Relaxed structures from a DFT study of C on Te's site beside a vacancy of Te in the same plane in free-standing monolayer 2H-MoTe2

They can include metastable forms and reference structures, such as a clean host or a free molecule. Learned potentials proposed many of the starting structures, and made any amorphous part.

A slab (CMo36Te70, charge -2), relaxed in HSE06:
107
Lattice="21.0747 0 0 -10.5374 18.2512 0 0 0 20" pbc="T T F"
Te 0.028 1.97 7.934
Te -1.782 5.037 8.198
Te 3.558 2.012 8.332
Te 17.571 2.041 8.347
Te 1.728 5.085 8.315
Te 14.038 2.025 8.438
Te 5.252 5.081 8.441
Te 15.795 5.087 8.389
Te -3.526 8.125 8.362
Te 0.005 8.093 8.367
Te -1.747 11.16 8.445
Te 10.534 14.187 8.447
Te -8.769 17.213 8.379
Te -5.236 17.218 8.411
Te 5.267 17.245 8.438
Te 8.775 17.242 8.372
Te 7.038 2.027 8.455
Te 10.536 2.03 8.482
Te 8.771 5.072 8.496
Te 12.283 5.07 8.481
Te 3.503 8.106 8.461
Te 7.014 8.112 8.501
Te 10.527 8.112 8.503
Te 14.04 8.114 8.467
Te -5.269 11.152 8.46
Te 1.764 11.151 8.468
Te 5.268 11.151 8.499
Te 8.772 11.151 8.5
Te 12.288 11.154 8.488
Te -7.014 14.184 8.452
Te -3.499 14.191 8.462
Te 0.013 14.197 8.471
Te 3.519 14.195 8.49
Te 7.027 14.204 8.485
Te -1.739 17.234 8.47
Te 1.762 17.237 8.482
Mo 0.005 0.202 10.042
Mo 1.615 2.941 9.976
Mo -1.445 2.965 9.951
Mo -0.132 6.004 10.046
Mo 3.526 0.003 10.148
Mo -3.424 6.086 10.069
Mo 14.071 0.013 10.244
Mo 17.596 0.028 10.167
Mo 5.24 3.043 10.196
Mo 15.812 3.068 10.174
Mo 3.455 6.047 10.197
Mo 14.066 6.087 10.234
Mo -5.243 9.107 10.224
Mo -1.754 9.082 10.172
Mo 1.725 9.093 10.22
Mo -3.507 12.158 10.239
Mo 0.004 12.161 10.246
Mo -5.265 15.217 10.232
Mo 12.287 15.208 10.209
Mo 8.815 15.25 10.222
Mo -3.519 18.242 10.234
Mo 10.541 0.002 10.265
Mo 8.772 3.035 10.266
Mo 12.302 3.036 10.257
Mo 6.992 6.072 10.268
Mo 10.534 6.08 10.281
Mo 5.244 9.114 10.275
Mo 8.772 9.126 10.29
Mo 12.298 9.128 10.272
Mo -7.016 12.169 10.255
Mo 3.507 12.161 10.274
Mo 7.024 12.177 10.282
Mo 10.533 12.182 10.268
Mo -1.748 15.205 10.254
Mo 1.759 15.208 10.268
Mo 5.276 15.24 10.259
C 0.004 2.081 10.848
Te 17.809 2.191 11.814
Te 3.346 2.052 11.888
Te 1.525 4.9 11.861
Te 15.951 5.085 11.943
Te -0.067 7.941 11.936
Te -8.85 17.356 11.898
Te 8.873 17.396 11.935
Te 6.966 2.026 12.014
Te 10.542 2.031 12.048
Te 14.117 2.054 12.016
Te 5.177 5.039 12.009
Te 12.331 5.066 12.04
Te -3.44 8.009 11.966
Te 3.445 8.046 12.016
Te 14.087 8.099 12.028
Te -5.248 11.125 12.024
Te -1.751 11.09 11.995
Te 1.733 11.104 12.031
Te 12.303 11.167 12.048
Te -7.034 14.227 12.018
Te -3.518 14.189 12.024
Te 0 14.181 12.043
Te 3.527 14.207 12.048
Te 10.548 14.245 12.027
Te 7.06 14.255 12.03
Te -1.768 17.239 12.034
Te -5.312 17.263 11.997
Te 1.781 17.251 12.04
Te 5.34 17.306 12.012
Te 8.757 5.061 12.053
Te 6.996 8.095 12.061
Te 10.544 8.11 12.065
Te 5.258 11.148 12.061
Te 8.782 11.169 12.066

A slab (CMo36Te70, charge +2), relaxed in HSE06:
107
Lattice="21.0747 0 0 -10.5374 18.2512 0 0 0 20" pbc="T T F"
Te 0.219 1.941 7.98
Te -8.547 17.073 8.065
Te 3.663 1.996 8.165
Te 17.317 1.954 8.224
Te -0.046 8.162 8.24
Te 5.103 17.15 8.235
Te 13.953 2.011 8.3
Te 7.073 2.054 8.344
Te 5.231 5.097 8.346
Te 14.055 8.135 8.35
Te -3.471 8.15 8.252
Te 12.282 11.151 8.338
Te -6.971 14.124 8.31
Te -3.475 14.178 8.33
Te 7.019 14.217 8.341
Te 10.536 14.21 8.301
Te -5.161 17.205 8.289
Te -1.727 17.233 8.333
Te 8.74 17.373 8.293
Te 10.53 2.055 8.375
Te 1.573 5.092 8.427
Te 8.775 5.101 8.358
Te 12.303 5.095 8.375
Te 15.915 5.136 8.427
Te 3.48 8.114 8.356
Te 7.007 8.119 8.379
Te 10.532 8.122 8.376
Te -5.256 11.13 8.355
Te 1.755 11.136 8.372
Te 5.268 11.147 8.356
Te -1.749 11.17 8.358
Te 8.772 11.161 8.355
Te 0.004 14.187 8.352
Te 3.487 14.157 8.361
Te 1.71 17.228 8.366
Mo -10.147 18.138 9.846
Mo 19.412 1.505 9.9
Mo 1.87 2.815 9.982
Mo -8.738 15.225 10.049
Mo -6.981 18.249 10.004
Mo 7.065 0.003 10.115
Mo 5.238 3.023 10.094
Mo 15.665 3.002 10.102
Te -1.74 4.274 10.056
Mo 3.465 6.099 10.126
Mo 14.057 6.149 10.145
Mo -3.25 6.339 10.114
Mo -0.297 6.362 10.105
Mo -5.22 9.091 10.141
Mo -1.757 9.106 10.136
Mo 1.692 9.083 10.146
Mo 14.047 12.141 10.129
Mo -3.51 12.169 10.139
Mo 7.021 12.193 10.14
Mo 10.541 12.205 10.123
Mo -5.243 15.19 10.098
Mo -1.748 15.212 10.14
Mo 5.244 15.224 10.128
Mo 8.809 15.29 10.069
Mo 3.493 18.244 10.135
Mo 6.707 18.157 10.076
Mo 10.514 0.011 10.153
Mo 12.31 3.049 10.159
Mo 8.782 3.086 10.154
Mo 7.004 6.075 10.151
Mo 10.529 6.091 10.162
Mo 5.233 9.131 10.157
Mo 8.773 9.146 10.157
Mo 12.305 9.15 10.15
Mo 3.519 12.141 10.155
Mo 0.003 12.168 10.151
Mo 1.744 15.196 10.151
C 0.291 1.834 10.529
Te 1.524 4.954 11.729
Te 8.877 17.51 11.684
Te 17.491 1.985 11.834
Te 15.948 5.11 11.81
Te 3.502 1.965 11.893
Te 7.009 2.04 11.905
Te 10.526 2.051 11.941
Te 5.203 5.052 11.909
Te 12.319 5.097 11.94
Te 3.465 8.08 11.937
Te 7.004 8.114 11.936
Te 10.537 8.132 11.941
Te 14.065 8.136 11.944
Te -5.267 11.143 11.92
Te 1.752 11.128 11.932
Te -1.759 11.161 11.929
Te 5.28 11.158 11.949
Te 8.786 11.191 11.928
Te 12.28 11.181 11.933
Te -7.018 14.197 11.88
Te -3.513 14.201 11.922
Te -0.007 14.193 11.944
Te 3.509 14.174 11.931
Te 7.07 14.269 11.886
Te 10.552 14.281 11.866
Te -5.257 17.239 11.856
Te -1.764 17.238 11.94
Te 1.728 17.235 11.931
Te -8.689 17.261 11.855
Te 14.018 2.011 11.971
Te 8.764 5.094 11.959
Te -3.468 8.127 12.008
Te -0.049 8.112 12.02
Te 5.171 17.182 11.996

A slab (CMo36Te70, charge +1, net moment 1 μB), relaxed in HSE06:
107
Lattice="21.0747 0 0 -10.5374 18.2512 0 0 0 20" pbc="T T F"
Te 0.212 1.954 7.981
Te -8.553 17.078 8.071
Te 3.655 2.002 8.167
Te 17.31 1.951 8.24
Te -3.458 8.182 8.249
Te -0.044 8.176 8.245
Te 13.926 1.984 8.282
Te 7.061 2.051 8.342
Te 5.234 5.099 8.35
Te 12.29 11.147 8.337
Te -6.974 14.128 8.308
Te -3.483 14.182 8.331
Te 7.016 14.22 8.342
Te 10.534 14.212 8.304
Te 5.09 17.144 8.252
Te -5.169 17.206 8.288
Te -1.74 17.232 8.335
Te 8.732 17.377 8.297
Te 10.514 2.047 8.376
Te 1.572 5.107 8.423
Te 8.784 5.096 8.361
Te 12.324 5.078 8.376
Te 3.486 8.121 8.355
Te 7.015 8.12 8.377
Te 10.547 8.114 8.378
Te 14.076 8.119 8.356
Te -5.256 11.137 8.356
Te 1.754 11.141 8.375
Te -1.748 11.189 8.355
Te 5.272 11.151 8.361
Te 8.779 11.16 8.355
Te -0.006 14.19 8.353
Te 3.478 14.157 8.363
Te 1.69 17.215 8.362
Te 15.988 5.126 8.468
Mo -10.16 18.149 9.846
Mo 19.409 1.518 9.905
Mo 3.556 0 10.004
Mo 1.864 2.836 9.977
Mo -8.735 15.225 10.048
Mo 7.052 0.004 10.115
Mo 5.234 3.022 10.094
Mo 15.602 2.954 10.109
Te -1.754 4.287 10.057
Mo 3.467 6.109 10.125
Mo 7.01 6.078 10.149
Mo 14.076 6.13 10.144
Mo -3.19 6.397 10.119
Mo -0.295 6.374 10.108
Mo -5.207 9.108 10.142
Mo -1.745 9.142 10.139
Mo 1.702 9.09 10.147
Mo 12.318 9.149 10.148
Mo 14.047 12.148 10.128
Mo -3.511 12.178 10.14
Mo 7.029 12.194 10.139
Mo 10.547 12.201 10.121
Mo -5.25 15.193 10.097
Mo -1.759 15.213 10.14
Mo 5.235 15.21 10.131
Mo 8.804 15.293 10.068
Mo 3.455 18.215 10.138
Mo 6.71 18.157 10.078
Mo 10.5 0.001 10.154
Mo 12.289 3.032 10.158
Mo 8.765 3.077 10.153
Mo 10.545 6.081 10.159
Mo 5.24 9.131 10.156
Mo 8.782 9.144 10.154
Mo 3.517 12.144 10.155
Mo -0.002 12.177 10.153
Mo 1.728 15.192 10.153
C 0.298 1.837 10.531
Te 1.528 4.968 11.731
Te 8.874 17.511 11.683
Te 17.483 1.99 11.823
Te 16.01 5.105 11.775
Te -8.694 17.264 11.848
Te 3.491 1.97 11.887
Te 6.997 2.039 11.907
Te 10.51 2.044 11.939
Te 5.206 5.056 11.903
Te 12.338 5.08 11.935
Te 3.473 8.086 11.936
Te 7.014 8.114 11.933
Te 10.552 8.124 11.932
Te 14.083 8.12 11.935
Te 1.752 11.133 11.931
Te -5.268 11.151 11.919
Te -1.759 11.182 11.936
Te 5.285 11.161 11.943
Te 8.794 11.188 11.924
Te 12.287 11.177 11.93
Te -7.022 14.2 11.881
Te -3.523 14.206 11.922
Te -0.017 14.196 11.947
Te 3.5 14.173 11.933
Te 7.069 14.27 11.886
Te 10.551 14.281 11.86
Te -5.266 17.241 11.857
Te -1.779 17.238 11.94
Te 1.705 17.222 11.939
Te 13.984 1.986 11.995
Te 8.772 5.091 11.951
Te -0.045 8.127 12.019
Te -3.455 8.161 12.019
Te 5.157 17.177 11.986

A slab (CMo36Te70), relaxed in HSE06:
107
Lattice="21.0747 0 0 -10.5374 18.2512 0 0 0 20" pbc="T T F"
Te -0.019 2.001 7.978
Te -1.794 5.106 8.016
Te 17.589 2.045 8.223
Te 1.707 5.111 8.244
Te 3.552 2.02 8.275
Te 15.814 5.108 8.307
Te -3.539 8.107 8.294
Te 0.011 8.101 8.286
Te -8.76 17.204 8.303
Te 8.759 17.208 8.303
Te 7.044 2.036 8.398
Te 10.553 2.043 8.429
Te 14.075 2.049 8.393
Te 5.235 5.083 8.408
Te 8.767 5.078 8.446
Te 12.288 5.081 8.416
Te 3.507 8.097 8.405
Te 7.011 8.105 8.446
Te 10.52 8.108 8.447
Te 14.03 8.112 8.395
Te -5.275 11.149 8.386
Te 5.266 11.136 8.446
Te 8.767 11.138 8.443
Te 12.282 11.145 8.422
Te -1.749 11.168 8.361
Te 1.768 11.151 8.399
Te -7.014 14.176 8.384
Te -3.498 14.196 8.391
Te 0.02 14.204 8.408
Te 3.525 14.195 8.429
Te 7.018 14.176 8.416
Te 10.528 14.176 8.39
Te -5.235 17.226 8.357
Te -1.731 17.245 8.408
Te 1.775 17.249 8.415
Te 5.279 17.244 8.383
Mo -1.642 3.134 9.834
Mo 1.613 2.985 9.919
Mo -0.189 5.988 9.946
Mo -0.024 0.114 9.979
Mo -3.372 6.021 9.972
Mo 3.504 0.012 10.09
Mo 17.622 0.077 10.097
Mo 5.226 3.031 10.143
Mo 15.942 3.086 10.082
Mo 3.392 6.042 10.149
Mo -1.759 9.073 10.077
Mo 15.819 9.096 10.149
Mo -8.784 15.221 10.139
Mo 7.024 0.003 10.175
Mo 10.558 0.009 10.204
Mo 14.091 0.023 10.181
Mo 8.777 3.042 10.213
Mo 12.333 3.062 10.198
Mo 6.984 6.078 10.223
Mo 10.542 6.081 10.228
Mo 14.088 6.084 10.167
Mo 1.729 9.088 10.153
Mo 5.242 9.096 10.226
Mo 8.765 9.119 10.239
Mo 12.297 9.12 10.212
Mo -7.02 12.162 10.188
Mo -3.508 12.152 10.165
Mo 0.003 12.154 10.175
Mo 3.505 12.157 10.214
Mo 7.023 12.168 10.228
Mo 10.531 12.171 10.209
Mo -5.268 15.212 10.165
Mo -1.747 15.209 10.187
Mo 1.77 15.22 10.204
Mo 5.294 15.233 10.198
Mo 8.787 15.242 10.159
C -0.066 2.064 10.538
Te 3.336 2.055 11.832
Te 17.866 2.215 11.812
Te 1.427 4.911 11.804
Te -0.083 7.938 11.841
Te -8.849 17.342 11.843
Te 14.188 2.085 11.922
Te 16 5.082 11.865
Te -3.435 7.978 11.86
Te -1.756 11.076 11.917
Te -5.311 17.261 11.929
Te 5.357 17.317 11.939
Te 8.849 17.373 11.877
Te 6.973 2.029 11.962
Te 10.567 2.041 11.986
Te 5.154 5.037 11.953
Te 8.761 5.063 12.004
Te 12.352 5.076 11.989
Te 3.431 8.045 11.969
Te 6.993 8.092 12.022
Te 10.545 8.108 12.014
Te 14.091 8.095 11.969
Te -5.246 11.117 11.953
Te 1.726 11.103 11.968
Te 5.251 11.14 12.007
Te 8.782 11.162 12.016
Te 12.304 11.161 11.99
Te -7.035 14.219 11.951
Te -3.516 14.184 11.955
Te 0.003 14.181 11.972
Te 3.531 14.209 11.987
Te 7.052 14.238 11.985
Te 10.544 14.241 11.958
Te -1.759 17.243 11.972
Te 1.798 17.263 11.981

A slab (CMo36Te70, charge -1, net moment 1 μB), relaxed in HSE06:
107
Lattice="21.0747 0 0 -10.5374 18.2512 0 0 0 20" pbc="T T F"
Te 0.01 1.986 7.95
Te -1.782 5.072 8.128
Te 3.553 2.014 8.313
Te 17.573 2.026 8.299
Te 1.722 5.098 8.284
Te -3.528 8.133 8.325
Te 0.009 8.103 8.338
Te 7.04 2.032 8.436
Te 14.058 2.033 8.431
Te 5.244 5.082 8.432
Te 15.805 5.082 8.357
Te 3.506 8.102 8.443
Te 14.04 8.112 8.437
Te -5.27 11.155 8.432
Te -1.744 11.17 8.412
Te 1.768 11.154 8.441
Te -7.014 14.184 8.427
Te -3.497 14.197 8.434
Te 0.017 14.203 8.449
Te 10.533 14.184 8.425
Te -8.764 17.214 8.354
Te -5.233 17.223 8.391
Te -1.735 17.241 8.448
Te 5.266 17.237 8.42
Te 8.768 17.229 8.353
Te 10.545 2.036 8.465
Te 8.77 5.075 8.478
Te 12.287 5.073 8.454
Te 7.015 8.108 8.48
Te 10.527 8.109 8.481
Te 5.269 11.144 8.481
Te 8.772 11.145 8.479
Te 12.287 11.151 8.461
Te 3.521 14.194 8.471
Te 7.024 14.191 8.462
Te 1.767 17.242 8.458
Mo -1.531 3.032 9.901
Mo -0.007 0.173 10.024
Mo 1.608 2.964 9.953
Mo -0.142 5.993 10.006
Mo -3.399 6.083 10.024
Mo 3.52 0.006 10.128
Mo 17.599 0.041 10.146
Mo 15.882 3.061 10.145
Mo -1.755 9.087 10.136
Mo 10.55 0.006 10.245
Mo 14.077 0.012 10.225
Mo 5.231 3.037 10.178
Mo 8.775 3.04 10.248
Mo 12.318 3.049 10.237
Mo 3.422 6.041 10.183
Mo 14.078 6.083 10.205
Mo -5.244 9.104 10.192
Mo 1.73 9.095 10.195
Mo 12.3 9.125 10.247
Mo -7.018 12.168 10.229
Mo -3.506 12.161 10.21
Mo 0.007 12.162 10.22
Mo 10.535 12.179 10.245
Mo -8.788 15.217 10.183
Mo -5.264 15.218 10.207
Mo -1.747 15.209 10.23
Mo 1.764 15.216 10.247
Mo 5.284 15.234 10.239
Mo 8.807 15.247 10.2
Mo -3.516 18.249 10.213
Mo 6.989 6.075 10.253
Mo 10.54 6.08 10.26
Mo 5.248 9.105 10.259
Mo 8.772 9.121 10.271
Mo 3.507 12.158 10.254
Mo 7.026 12.172 10.263
C -0.035 2.08 10.734
Te 17.828 2.18 11.821
Te 1.48 4.904 11.846
Te 3.34 2.052 11.866
Te 15.976 5.085 11.904
Te -0.072 7.944 11.895
Te -3.436 8.008 11.929
Te -8.846 17.352 11.878
Te 8.86 17.383 11.915
Te 6.969 2.029 11.996
Te 10.554 2.037 12.027
Te 14.147 2.065 11.98
Te 5.167 5.038 11.99
Te 8.761 5.063 12.036
Te 12.343 5.073 12.022
Te 3.441 8.046 11.999
Te 6.998 8.094 12.05
Te 10.548 8.109 12.045
Te 14.094 8.096 12.002
Te -5.247 11.123 11.994
Te -1.752 11.092 11.967
Te 1.731 11.105 12.01
Te 5.257 11.143 12.043
Te 8.785 11.165 12.047
Te 12.305 11.163 12.026
Te -7.033 14.225 11.992
Te -3.517 14.189 12
Te 0.001 14.184 12.018
Te 3.528 14.206 12.028
Te 7.059 14.245 12.015
Te 10.549 14.243 12.003
Te -1.764 17.242 12.013
Te -5.309 17.263 11.974
Te 1.786 17.255 12.024
Te 5.341 17.302 11.992

A slab (CMo36Te70, charge +2), relaxed in rev-vdW-DF2:
107
Lattice="21.2289 0 0 -10.6145 18.3848 0 0 0 20" pbc="T T F"
Te 0.201 1.955 7.942
Te -8.62 17.198 8.053
Te 3.675 2.004 8.166
Te 17.471 1.977 8.205
Te -3.502 8.205 8.245
Te -0.048 8.216 8.231
Te 5.156 17.278 8.217
Te 14.073 2.031 8.301
Te 7.119 2.065 8.329
Te 5.256 5.129 8.334
Te 8.835 5.135 8.346
Te 3.497 8.167 8.35
Te 14.155 8.193 8.339
Te -5.298 11.213 8.34
Te -1.763 11.245 8.348
Te 5.303 11.222 8.345
Te 8.833 11.239 8.346
Te 12.369 11.23 8.326
Te -7.026 14.228 8.301
Te -3.503 14.279 8.318
Te 0.006 14.289 8.339
Te 3.516 14.261 8.35
Te 7.069 14.316 8.327
Te 10.611 14.309 8.29
Te -5.205 17.329 8.277
Te -1.739 17.358 8.321
Te 8.813 17.486 8.3
Te 10.609 2.07 8.358
Te 1.568 5.118 8.421
Te 12.394 5.133 8.359
Te 16.033 5.174 8.41
Te 7.052 8.173 8.364
Te 10.605 8.178 8.361
Te 1.767 11.217 8.356
Te 1.73 17.356 8.35
Mo 19.56 1.512 9.922
Mo -10.214 18.275 9.871
Mo 1.842 2.824 9.999
Mo -7.04 18.371 10.018
Mo 7.112 0.003 10.124
Mo 5.277 3.044 10.105
Mo 15.817 3.037 10.114
Te -1.752 4.297 10.079
Mo 3.474 6.131 10.141
Mo -3.29 6.373 10.128
Mo -0.299 6.407 10.123
Mo -1.773 9.165 10.149
Mo 14.148 12.227 10.14
Mo -3.54 12.254 10.149
Mo 10.617 12.29 10.135
Mo -8.807 15.335 10.063
Mo -5.283 15.3 10.109
Mo -1.761 15.321 10.148
Mo 5.287 15.338 10.138
Mo 8.867 15.388 10.084
Mo 6.76 18.292 10.089
Mo 3.531 18.372 10.144
Mo 10.596 0.013 10.16
Mo 8.845 3.102 10.162
Mo 12.395 3.077 10.167
Mo 7.045 6.116 10.161
Mo 10.606 6.134 10.17
Mo 14.163 6.186 10.155
Mo -5.262 9.164 10.152
Mo 1.698 9.156 10.159
Mo 5.269 9.19 10.169
Mo 8.832 9.204 10.166
Mo 12.388 9.213 10.16
Mo 3.541 12.228 10.164
Mo 0.004 12.254 10.161
Mo 7.066 12.278 10.152
Mo 1.76 15.31 10.159
C 0.281 1.835 10.603
Te 8.942 17.622 11.714
Te 1.522 4.981 11.769
Te 3.523 1.978 11.918
Te 17.637 2.005 11.884
Te 7.06 2.052 11.938
Te 5.233 5.085 11.944
Te 16.062 5.148 11.851
Te -7.071 14.298 11.913
Te 7.115 14.366 11.924
Te 10.628 14.377 11.904
Te -8.756 17.379 11.903
Te -5.297 17.362 11.891
Te 14.132 2.031 11.987
Te 10.606 2.065 11.972
Te 8.825 5.127 11.986
Te 12.408 5.133 11.973
Te 3.484 8.135 11.969
Te -3.501 8.185 12.04
Te 7.051 8.166 11.971
Te 10.61 8.186 11.974
Te 14.164 8.193 11.974
Te -5.309 11.227 11.956
Te -1.773 11.24 11.96
Te 1.764 11.213 11.969
Te 5.314 11.234 11.981
Te 8.846 11.266 11.959
Te 12.369 11.258 11.967
Te -3.539 14.302 11.953
Te -0.005 14.297 11.974
Te 3.536 14.279 11.961
Te 5.218 17.308 12.034
Te -1.776 17.364 11.968
Te 1.746 17.364 11.962
Te -0.05 8.172 12.058

A slab (CMo36Te70, charge +1, net moment 1 μB), relaxed in rev-vdW-DF2:
107
Lattice="21.2289 0 0 -10.6145 18.3848 0 0 0 20" pbc="T T F"
Te -0.015 2.041 7.958
Te -1.814 5.146 7.977
Te 1.732 5.151 8.205
Te 3.564 2.048 8.27
Te 17.735 2.081 8.251
Te 15.928 5.147 8.287
Te -3.574 8.173 8.263
Te 0.004 8.164 8.255
Te -1.766 11.254 8.331
Te -8.826 17.332 8.271
Te 8.82 17.343 8.285
Te -5.279 17.361 8.332
Te 7.092 2.059 8.377
Te 10.629 2.065 8.405
Te 14.18 2.073 8.378
Te 5.273 5.122 8.382
Te 8.83 5.118 8.421
Te 12.376 5.119 8.395
Te 3.531 8.159 8.377
Te 7.061 8.164 8.419
Te 10.594 8.166 8.415
Te 14.129 8.171 8.368
Te -5.318 11.236 8.352
Te 1.779 11.238 8.366
Te 5.302 11.22 8.414
Te 8.83 11.219 8.413
Te 12.369 11.224 8.389
Te -7.071 14.283 8.359
Te -3.527 14.306 8.361
Te 0.019 14.315 8.377
Te 3.551 14.306 8.403
Te 7.068 14.284 8.391
Te 10.6 14.279 8.355
Te -1.748 17.381 8.386
Te 1.792 17.385 8.395
Te 5.319 17.379 8.361
Mo 1.615 3.047 9.938
Mo -1.606 3.214 9.879
Mo -0.189 6.007 9.928
Mo -0.014 0.108 9.996
Mo -3.4 6.073 9.977
Mo 3.515 0.009 10.092
Mo 17.75 0.071 10.114
Mo 16.048 3.122 10.101
Mo 3.414 6.083 10.15
Mo -1.779 9.139 10.068
Mo -5.298 9.173 10.144
Mo 1.733 9.158 10.144
Mo 12.365 15.339 10.135
Mo 7.066 0.012 10.175
Mo 10.634 0.018 10.204
Mo 14.202 0.033 10.188
Mo 5.264 3.06 10.151
Mo 8.841 3.069 10.215
Mo 12.419 3.087 10.204
Mo 7.031 6.122 10.223
Mo 10.616 6.13 10.227
Mo 14.192 6.128 10.171
Mo 5.279 9.167 10.221
Mo 8.83 9.185 10.234
Mo 12.38 9.189 10.207
Mo -3.541 12.246 10.156
Mo 0.001 12.247 10.166
Mo 3.53 12.249 10.208
Mo 14.151 12.249 10.181
Mo 7.072 12.257 10.222
Mo 10.609 12.263 10.202
Mo -5.31 15.331 10.161
Mo -1.763 15.324 10.182
Mo 1.781 15.337 10.202
Mo 5.334 15.354 10.198
Mo 8.859 15.352 10.16
C -0.062 2.033 10.545
Te 3.358 2.075 11.85
Te 18.006 2.243 11.83
Te 1.434 4.968 11.841
Te -0.09 7.987 11.846
Te 16.11 5.137 11.902
Te -3.471 8.054 11.878
Te -1.773 11.161 11.931
Te -8.91 17.46 11.883
Te 8.915 17.488 11.913
Te 7.026 2.05 11.99
Te 10.64 2.059 12.015
Te 14.281 2.107 11.959
Te 5.191 5.084 11.983
Te 8.823 5.106 12.029
Te 12.436 5.119 12.014
Te 3.453 8.113 11.984
Te 7.043 8.156 12.042
Te 10.619 8.171 12.037
Te 14.189 8.164 11.989
Te -5.29 11.207 11.973
Te 1.735 11.187 11.984
Te 5.287 11.225 12.026
Te 8.845 11.244 12.032
Te 12.391 11.242 12.009
Te -7.091 14.324 11.964
Te -3.545 14.291 11.973
Te 0 14.287 11.991
Te 3.555 14.314 12.006
Te 7.102 14.339 12.004
Te 10.619 14.337 11.983
Te -5.354 17.39 11.954
Te -1.775 17.372 11.991
Te 1.81 17.393 12.003
Te 5.391 17.44 11.976

A slab (CMo36Te70), relaxed in rev-vdW-DF2:
107
Lattice="21.2289 0 0 -10.6145 18.3848 0 0 0 20" pbc="T T F"
Te -0.014 2.023 7.937
Te -1.805 5.141 8.011
Te 17.718 2.062 8.234
Te 1.717 5.145 8.247
Te 3.573 2.037 8.276
Te 15.929 5.146 8.308
Te -3.565 8.171 8.292
Te 0.006 8.166 8.281
Te -8.831 17.342 8.307
Te 8.821 17.346 8.309
Te 7.092 2.054 8.397
Te 10.628 2.062 8.426
Te 14.177 2.066 8.393
Te 5.271 5.122 8.403
Te 8.829 5.118 8.443
Te 12.376 5.12 8.414
Te 3.527 8.157 8.404
Te 7.059 8.167 8.444
Te 10.595 8.171 8.443
Te 14.133 8.174 8.391
Te -5.316 11.236 8.382
Te 1.778 11.236 8.395
Te 5.301 11.221 8.443
Te 8.829 11.225 8.439
Te 12.37 11.231 8.419
Te -1.765 11.252 8.359
Te -7.069 14.287 8.382
Te -3.526 14.303 8.388
Te 0.017 14.311 8.404
Te 3.547 14.302 8.426
Te 7.065 14.285 8.414
Te 10.602 14.288 8.385
Te -5.277 17.356 8.352
Te -1.747 17.375 8.405
Te 1.786 17.379 8.413
Te 5.313 17.372 8.378
Mo 1.611 2.996 9.941
Mo -1.625 3.153 9.858
Mo -0.026 0.148 10.003
Mo -0.193 6.037 9.967
Mo -3.394 6.069 9.996
Mo 3.531 0.015 10.11
Mo 17.738 0.077 10.122
Mo 16.054 3.11 10.107
Mo -1.774 9.142 10.098
Mo 7.071 0.005 10.194
Mo 10.632 0.013 10.224
Mo 14.192 0.025 10.203
Mo 5.263 3.058 10.164
Mo 8.839 3.068 10.233
Mo 12.42 3.086 10.22
Mo 3.416 6.082 10.171
Mo 7.032 6.122 10.243
Mo 10.617 6.127 10.248
Mo 14.19 6.129 10.188
Mo -5.293 9.17 10.168
Mo 1.732 9.16 10.173
Mo 5.276 9.167 10.246
Mo 12.386 9.191 10.231
Mo -3.538 12.245 10.184
Mo 0 12.247 10.194
Mo 3.526 12.25 10.234
Mo -7.074 12.256 10.207
Mo 7.071 12.26 10.247
Mo 10.606 12.267 10.227
Mo -8.854 15.339 10.16
Mo -5.309 15.33 10.185
Mo -1.763 15.324 10.206
Mo 1.779 15.335 10.224
Mo 5.327 15.35 10.219
Mo 8.85 15.357 10.18
Mo 8.827 9.189 10.258
C -0.063 2.089 10.621
Te 18.002 2.235 11.848
Te 1.431 4.949 11.842
Te 3.356 2.073 11.872
Te 16.115 5.124 11.91
Te -3.465 8.043 11.904
Te -0.086 7.999 11.886
Te -8.918 17.479 11.883
Te 8.911 17.507 11.916
Te 7.022 2.046 12.004
Te 10.641 2.058 12.03
Te 14.287 2.102 11.967
Te 5.191 5.076 11.999
Te 8.823 5.103 12.047
Te 12.439 5.116 12.032
Te 3.451 8.106 12.008
Te 14.193 8.159 12.01
Te -5.288 11.204 11.996
Te -1.772 11.161 11.959
Te 1.736 11.188 12.01
Te 5.286 11.225 12.049
Te 12.391 11.247 12.031
Te -7.089 14.329 11.992
Te -3.545 14.292 11.997
Te 0 14.288 12.014
Te 3.553 14.316 12.029
Te 7.1 14.345 12.026
Te 10.618 14.35 12.002
Te -5.352 17.391 11.974
Te -1.775 17.372 12.014
Te 1.807 17.392 12.023
Te 5.39 17.444 11.988
Te 7.042 8.155 12.063
Te 10.62 8.171 12.055
Te 8.844 11.248 12.057
